First-principles data

DD-r²SCAN predicts that As on O's site in monoclinic ZrO2 (P21/c) (on the O site with 3 Zr neighbours at a mean 2.09 Å, net spin 0 μB at charge +1 and 1 μB at charge 0, in a metastable form at charge +1) (remark: it has rearranged away from the named sites; a lower electronic state was found; one charge is never the lowest (negative U); the host also self-traps holes; such values missed their lab check) has an emission linewidth at 0 K for hole capture by the 0 charge state of 0.47 eV. HSE06 ΔSCF on r²SCAN+rVV10 geometries predicts that a surface N atom (bonded to 2 Si, and to Ru of the adsorbate; 0.2 Å below the adsorbate-free surface's top heavy atom) beside intact adsorbed Ru(EtCp)2 on pristine β-Si3N4(0001) (adsorption density 0.67 nm⁻²) (remark: its lab check passed, but had no case like this; the surface is metastable, as it has a lower form; partly dissociated, with a bond stretched by over 18%) has an E_B(N 1s) (adsorbate-free surface E_vac = 0, calibrated to one experimental line) of 402.71 eV and a ΔBE(N 1s) vs. the substrate peak of 0.05 eV. r²SCAN+rVV10 predicts that the etch step (*Ge)SiHCl2 + H(g) → *Ge• + SiH2Cl2(g) (H• breaking the last Si-Ge back bond, from the Si side) on Ge(111) with one H on each top Ge atom (in-plane supercell area: 1.25 nm2) (remark: its electronic state is in doubt) has a ZPE(separated products) − ZPE(separated reactants) of 0.19 eV. PBEsol ΔSCF on r²SCAN+rVV10 geometries gives a C atom (in C4CoO4; bonded to O and Co, and to Cu of the surface; one of 6 alike) of reacted Co2(CO)8 (split into 2 × C4CoO4 (on Cu)) on clean (111) surface of copper (adsorption density 1.14 nm⁻²) (remark: its lab check passed, but had no case like this; other products may be lower) a binding energy of the C 1s photoemission line (zero at the Fermi level, calibrated using one measured line) of 286.13 eV. DFT-r2SCAN gives an O atom (bonded to 4 In; 2.82 Å from the defect) at interstitial H (charge -1; as a hydroxyl; nearest metals Zn at 2.6 Å, In at 2.6 Å, In at 2.7 Å, In at 2.8 Å and In at 2.8 Å) in indium zinc oxide (amorphous, 5 In per 1 Zn) (remark: not checked against measurements; a learned potential made the glass; it may ionize in a larger cell; metals trap two of the electrons, and in HSE06 such forms are almost never as stable as charge +1; includes a lasting rearrangement of the glass; without the cell's charged background, about 0.2 eV higher per unit of positive charge; with the core hole its sign may differ) a ΔE_B(O 1s, initial state) with respect to the pristine-film O average of -0.06 eV and an initial-state contribution to the O 1s binding energy shift, referenced to the same atom with no defect present of -0.20 eV. r²SCAN with half a core hole predicts that an O atom (neighbours Ga at 1.86 Å (which has 4 O), Zn at 2.00 Å (4 O), Zn at 2.04 Å (5 O), Zn at 2.09 Å (5 O)) in a-InGaZnO (In:Ga:Zn = 1:1:2) (sample 6, generated by quenching, no defect introduced, smeared by 1 eV, energy axis anchored to the peak position measured for ZnO) (remark: not checked against measurements; a learned potential made the glass) has a peak photoabsorption cross section in the single-peaked O K-edge spectrum of 1.26 Mb. r²SCAN+rVV10 predicts that silver (100) surface, bare before adsorption, with 18.1 × 10¹⁴ F atoms/cm² adsorbed (in-plane supercell area: 1.33 nm2) (remark: a rebuilt layer, which a real surface needn't reach) has a Bader charge averaged over added fluorine atoms that each bind 6 Ag and sit over 0.6 Å below one or more of those of -0.75 e and an average bond distance r(F–Ag) for added F located more than 0.6 Å below the topmost of its 6 bonded Ag of 2.481 angstrom. r²SCAN+rVV10 predicts that H/NbN(100) with 1.3 H atoms nm⁻² adsorbed on the originally clean surface (in-plane supercell area: 0.78 nm2) has an electron work function of 3.72 eV and a work function shift with respect to the unmodified surface of 0.54 eV.